Computed values

formula, symmetry, case, functional, remark, result
deposition of Ti5Si3(s) from 5 Ti(C6H6)2(g) and 3 SiH4(g) with release of 10 C6H6(g) and 6 H2(g), -, -, optB88-vdW//rev-vdW-DF2, "this method missed its lab check, putting depositions too far uphill", "electronic reaction energy ΔE_r -6.08 eV; Gibbs reaction energy at 200 °C, all gases at 1 bar each -10.84 eV; Gibbs reaction energy at 300 °C, all gases at 1 bar each -11.81 eV; Gibbs reaction energy at 400 °C, all gases at 1 bar each -12.79 eV"
(101) surface of α-cristobalite SiO2 with 4.9 Q³ silanols/nm², -, "band of the antisymmetric C-H stretch of CH3 bonded to N (the lower in wavenumber of 2 such; 5 modes per cell) at the reacting site after the step B-O-H* + Hf(NMe2)4 → B-O-Hf(NMe2)3* + HNMe2 (earlier: BCl3 binds at O-H and loses Cl as HCl, then H2O replaces the grafted group's Cl with OH, releasing HCl (twice)), 1.6 nm² cell", r2SCAN+rVV10, not checked against measurements; the product may have lower forms, surface-normal component of the infrared intensity per cell 61 km/mol
one-electron reduction of [WOF3(OH)(H2O)] to [WOF3(H2O)2] in water with uptake of one H⁺, -, -, PBE0-D3(BJ)/SMD//B3LYP-D4 with no outer waters, the same calculation in ωB97M-V/SMD missed its lab check; the method's mean absolute error on like measurements is 0.38 V, standard reduction potential on the SHE scale -0.36 V
2H-AlN, -, "Zn dopant on an Al site next to a Zn dopant on an Al site (Zn_Al–Zn_Al), charge -1, spin 1/2, about Cs symmetry, nucleus: Al with 4 N at 1.86 to 1.90 Å, 1.86 Å from the atom with the most spin, mean of 2 alike", DD-PBE0 on HSE06 geometries, the isotropic part lacks core polarization, ²⁷Al isotropic hyperfine coupling constant -22.4 MHz; ²⁷Al dipolar hyperfine coupling b (A_∥ = a_iso + 2b) 0.54 MHz
Nb, Im-3m, "He migration by the interstitial mechanism, path: the lowest for long-range travel", DFT (r2SCAN), an unconfirmed saddle, migration barrier 0.09 eV
amorphous InGaZnO4 with 6.9 OH per nm², -, "Mo atom (in a molecule with no bond to the surface; bonded to 6 C) of intact adsorbed Mo(CO)6, coverage 0.86 per nm²", r2SCAN ΔSCF on r2SCAN+rVV10 geometries, "its lab check passed, but had no case like this; one small patch, and a learned potential made the glass; the surface is metastable, as it has a lower form; its calibration, in a metal, may not carry over; less sure for a transition metal in a compound", "Mo 3d5/2 BE (vs. E_vac of the adsorbate-free surface, one-point calibration to experiment) 233.68 eV"
CuAl2, I4/mcm, "free-standing 1.12 nm thick (101) film, 18 atomic layers, both faces Al-terminated and cut 0.34 Å above the next Cu layer, with 4.3 F atoms/nm² adsorbed in an ordered layer on the top face", RPBE on rescaled r2SCAN geometries, not checked against measurements; for the clean film: partly reconstructed from the ideal cut, "fluorine adsorption energy ΔE_ads per adatom (referenced to ½ F2, negative if favorable, without zero-point correction) -4.08 eV"
"HF-covered 4H-SiC(11-20) (3.7 HF per nm², starting from the bare surface)", -, 1.07 nm² cell, r2SCAN+rVV10, -, broken back-bond count per simulation cell 0
the sublimation Na3(C7H18NSi)3(s) → Na3(C7H18NSi)3(g) (C7H18NSi has SMILES CC(C)(C)[N-][Si](C)(C)C), -, "molecular crystal, space group P-1, 2 formula units per primitive cell, an ordered model of a disordered crystal", r2SCAN+rVV10//rev-vdW-DF2, the same calculation in rev-vdW-DF2 missed its lab check on differences between like compounds, "sublimation energy excluding zero-point and thermal contributions 174.6 kJ mol⁻¹; molar enthalpy of sublimation at T = 298 K, taken as the electronic sublimation energy minus 2RT 169.6 kJ mol⁻¹"
"COOH* on CO-precovered Ir(111), 3.9 CO nm⁻²", -, 1.03 nm² cell, rev-vdW-DF2, -, shortest O–Ir bond length between adsorbate and surface 2.16 Å; shortest C–Ir bond length between adsorbate and surface 1.99 Å; longest oxygen-carbon bond length in the adsorbate 1.33 Å; intramolecular O–H bond length of the adsorbed species 0.98 Å
ordered Hf0.5Zr0.5O2, #7, "Ge dopant on a Hf site (Ge_Hf), net spin 0 μB at charge 0 and 1 μB at charge -1", HISS, one charge is never the lowest (negative U); one vibration describes it poorly; such values missed their lab check, "Huang–Rhys factor for lattice relaxation after the charge-state change -1 → 0, evaluated in charge state 0 47; energy of the effective phonon mode at charge 0, 1D configuration coordinate for the 0/-1 transition 42 meV; energy of the effective phonon mode at charge -1, 1D configuration coordinate for the 0/-1 transition 29 meV"
EtSH adsorbed on β-Si3N4(10-10) with 4.5 NH2 and 4.5 NH per nm², -, "coverage 0.76 per nm², intact", rev-vdW-DF2//r2SCAN+rVV10, not checked against measurements, "electronic adsorption energy ΔE_ads, exothermic negative -0.55 eV"
formation of the CO⁺/Pt(CO)2⁻ ion pair in electron collisions with free Pt(CO)3 molecules, -, -, CCSD(T)//ωB97X-D3(BJ), not checked against measurements, thermochemical onset at 0 K 13.93 eV
hydroxylated α-Al2O3(0001) slab carrying 15.3 bridging OH groups per square nanometer of surface, -, "O atom (in C10H14IrO4; bonded to C and Ir; O-C 1.28 Å, O-Ir 2.04 Å) of the adsorbed product of the step O-H* + Ir(acac)3 → O-Ir(acac)2* + Hacac, coverage 0.73 per nm²", r2SCAN ΔSCF on r2SCAN+rVV10 geometries, "its lab check passed, but had no case like this; the product may have lower forms", "O 1s BE (vs. E_vac of the adsorbate-free surface, one-point calibration to experiment) 535.33 eV; O 1s CLS relative to the substrate component 1.09 eV; initial-state contribution to the O 1s core-level shift relative to the substrate peak 1.43 eV; screening component of the substrate-referenced oxygen 1s binding-energy shift -0.34 eV"
bulk YF3, Pnma, etch reaction YF3(s) + 2 CO(g) → YF3(CO)2(g), HSE06-D3(BJ)//r2SCAN+rVV10, only r2SCAN+rVV10 has a lab check's verdict, overall ΔE per removed atom 3.54 eV
H interstitial in an amorphous Ga-Zn mixed oxide (Ga:Zn = 1:2 by moles of metal), -, 156-atom sample no. 1, r2SCAN + transition-state theory, a learned potential made the glass; not checked against measurements, ratio of proton to deuteron diffusivity at 100 °C 2.4; ratio of proton to deuteron diffusivity at 200 °C 2.0
the aqueous cleavage of the B-O bond of B(OH)2-OSi(OH)3 (a cluster model of borosilicate glass) by acid hydrolysis with H3O⁺, -, "6 further explicit waters, etchant at 1 mol/L, associative path", LC-ωPBE-D3(BJ)/SMD//B3LYP-D4, "this method missed its lab check; in ωB97M-V/SMD it lies below a neighboring minimum, so is no barrier from that side; probably too high, as the hydronium must stay beside the bond", ΔG‡ of TS2 (2 H transfers) measured from the separated reactants at 25 °C 47.1 kJ mol⁻¹; Gibbs free energy of TS3 (B-O bond cleavage and H transfer) relative to the separated reactants at 25 °C 49.7 kJ mol⁻¹
bare Mo(110) slab, -, "I atom (bonded to Ti, and to 3 Mo of the surface; one of 2 alike) of intact adsorbed TiI4, coverage 0.89 per nm²", r2SCAN on r2SCAN+rVV10 geometries, "partly dissociated, with a bond stretched by over 18%; at best metastable, as a reacted form is lower", "ground-state Bader charge of I -0.50 e; q_Bader(I) with the core hole (hole charge included) -0.13 e; ΔN_Bader of the adsorbate (core-hole state minus ground state, overestimates charge transfer) 0.72"
Ga_i in amorphous ZrO2, -, "charge +3, mean over cells", r2SCAN+rVV10 on r2SCAN geometries, not checked against measurements; a learned potential made the glass, overall barrier to travel 10 Å from the most stable position 3.64 eV
H2O2 on W(110) with one threefold-hollow O per two surface W atoms in a (2×1) arrangement, -, "coverage 0.88 per nm², intact", r2SCAN+rVV10, "at best metastable, as a reacted form is lower in r2SCAN+rVV10", "q_ads (Bader, net) 0.03 e; change in work function on adsorption (ΔΦ) -0.73 eV"
RuCp2 on bare RuAl(110), -, "coverage 1.00 per nm², intact", r2SCAN+rVV10, "this method missed its lab check; partly dissociated, with a bond stretched by over 18%; at best metastable, as a reacted form is lower in r2SCAN+rVV10", "electronic adsorption energy ΔE_ads, exothermic negative -1.87 eV"
interstitial O near the interfaces of SiO2 on 4H-SiC(0001) and (000-1), -, "2.0 Å into the amorphous SiO2 from interface 2, the C face, (000-1), of 4H-SiC against SiO2, bonded to 1 O + 1 Si at charge 0, bonded to 2 Si at charge -2, Fermi level at the VBM of 4H-SiC, against O2 molecules", hybrid DFT (HSE06), one site in one model; its rebonding leaves an atom further out short of a bond; not converged with the cell's size; its depth differs with its charge; not checked against measurements, "formation energy, charge state -2 4.80 eV"
gaseous RuBr(CO)3, -, name: bromotricarbonylruthenium, G0W0@ωB97X-D3(BJ)//ωB97X-D3(BJ), not checked against measurements, "electron binding energy of occupied level 13, numbered downward from the highest with degenerate levels taken together 17.1 eV; electron binding energy of occupied level 14, numbered downward from the highest with degenerate levels taken together 17.3 eV; electron binding energy of occupied level 15, numbered downward from the highest with degenerate levels taken together 19.4 eV; electron binding energy of occupied level 16, numbered downward from the highest with degenerate levels taken together 19.8 eV; electron binding energy of occupied level 17, numbered downward from the highest with degenerate levels taken together 20.1 eV; electron binding energy of occupied level 18, numbered downward from the highest with degenerate levels taken together 22.6 eV"
near-interface oxygen vacancy in a-ZrO2/a-SiO2, -, "0.6 Å into the amorphous ZrO2 from interface 2, at a site bonded to 1 Si + 2 Zr", DFT (r2SCAN), one site in one model; one charge is only metastable; the glass itself may hold the carrier; includes a wider rearrangement of the stack; not converged with the cell's size; the same calculation in HSE06 missed its lab check, Fermi level above the amorphous ZrO2 VBM at which charge states -1 and -2 have equal formation energy 4.14 eV